First-principles data

| formula | case | method | remark | result |
|---|---|---|---|---|
| electron-induced breakup of a free Si(SiCl3) molecule into atomic silicon, the SiCl3⁺ cation and 2 outgoing electrons | - | PBE0-D3(BJ)//ωB97X-D3(BJ) | not checked against measurements | thermochemical threshold energy at 0 K 10.75 eV |
| adsorbed SiHN(CH3)2 on Si-terminated NbSi2(10-12) | - | RPBE//rev-vdW-DF2 | the same calculation in rev-vdW-DF2 missed its lab check | formation energy (against CH4(g), NH3(g), SiH4(g) and H2(g)) 1.67 eV |
| gaseous W(OMe) | name: methoxotungsten | binary-encounter-Bethe (BEB) theory on Hartree-Fock orbitals with an ωB97M-V threshold | not checked against measurements; Hartree-Fock's electronic state may differ from DFT's; a ground state's spin is unsure | electron-impact ionization rate coefficient (Maxwellian electrons, kT = 2 eV) 9.6e-16 m³/s; electron-impact ionization rate coefficient (Maxwellian electrons, kT = 3 eV) 4.9e-15 m³/s; electron-impact ionization rate coefficient (Maxwellian electrons, kT = 5 eV) 2.2e-14 m³/s; electron-impact ionization rate coefficient (Maxwellian electrons, kT = 10 eV) 8.6e-14 m³/s |
| (0001) surface of ruthenium carrying 1.0 Cl per nm² on the terrace | etch step *RuO2 + *Cl → RuO2Cl(g) (the Ru is an adatom, and takes Cl from the terrace), 1.01 nm² surface cell | RPBE//r²SCAN+rVV10 | not checked against measurements; the open-shell product is less sure | reaction energy (to the separated products) 3.46 eV; desorption energy of the gaseous product (from its lowest adsorbed form found) 3.04 eV |